Hg3AgNb6 in Amm2, no. 38; r2SCAN+SOC; E_f 0.1 eV atom⁻¹
ordered Mg2AgAu2In0.5Ga0.5 in P2/m, no. 10; PET-OMat-S (machine-learned potential); E_f -0.4 eV atom⁻¹
Al2Si2O7 in P21/m, no. 11; r²SCAN; E_f -3.1 eV atom⁻¹ [experiment: Al2Si2O7 (metakaolinite): formation enthalpy = -792.7 kcal/mol (298 K)]
ordered Zr0.5Ti0.5N in Cm, no. 8; HSE06 (remark: doubtful: it includes the strain energy of another functional's geometry); E_f -1.8 eV atom⁻¹